DFT results

According to HSE06, Sb on Si's site near the interface of SiO2 on Si(001) (model 3) (4-coordinated site (all O) in amorphous SiO2, 1.2 Å away from interface 2) (remark: one site in one model; includes a wider rearrangement of the stack; not converged with the cell's size; this method missed its lab check) has a transition level above valence band of Si (+1/0) of 0.48 eV, a transition level below conduction band of Si (+1/0) of 0.64 eV, a transition level above valence band of amorphous SiO2 (+1/0) of 4.55 eV, a transition level below conduction band of amorphous SiO2 (+1/0) of 2.92 eV, a transition level above valence band of Si (0/-1) of 0.82 eV and a transition level below conduction band of Si (0/-1) of 0.31 eV.
According to HISS, an O vacancy near the interface of HfO2/SiO2 on Si(001) (model 2) (1.1 Å from the second SiO2/HfO2 interface, numbered 3, into amorphous HfO2, 2 Hf + 1 Si bonded) (remark: one site in one model; one charge is only metastable; the same calculation in HSE06 missed its lab check) has a transition level above valence band of Si (+1/0) of -0.10 eV.
At the r2SCAN level, interstitial Si near the interface of Si4O5N2 on Si(001) (0.3 Å past interface 1 into the amorphous Si4O5N2, for q = +2 bound to 1 N + 3 Si, for q = -2 bound to 1 O + 2 Si) (remark: one site in one model; one charge is only metastable; includes a wider rearrangement of the stack; the defect moves or rebonds away from this site; not converged with the cell's size; the same calculation in HSE06 missed its lab check) shows a transition level above valence band of Si (+2/+1) of -0.02 eV, a transition level above valence band of Si (+2/0) of -0.68 eV and a transition level above valence band of Si (+1/0) of -1.34 eV.